{"formula": "TlAgF₄", "sg": "R3̄m, #166", "xc": "r2SCAN", "calculated bandgap energy [eV]": 0.18}
{"formula": "LaAsSe", "sg": "C2/m", "xc": "HSE06", "calculated bandgap energy [eV]": 0.86}
{"formula": "AgFe5O8", "sg": "P4332", "xc": "r2SCAN+U", "calculated bandgap energy [eV]": 1.66}
{"formula": "Zr₂(CN₂)N₂", "sg": "P6₃/mmc, #194", "xc": "r2SCAN", "calculated bandgap energy [eV]": 2.33}
{"formula": "VSeS", "sg": "P63mc", "xc": "r2SCAN+rVV10", "calculated bandgap energy [eV]": 0.19}
{"formula": "TiTa2AgZnSn2Ge", "sg": "P4/m", "xc": "r2SCAN", "calculated bandgap energy [eV]": 0.00}
{"formula": "Y2ScO3N", "sg": "R3m", "xc": "HSE06", "calculated bandgap energy [eV]": 3.22}
{"formula": "SiP₂O₇", "sg": "C2/c, #15", "xc": "HSE06", "calculated bandgap energy [eV]": 7.39}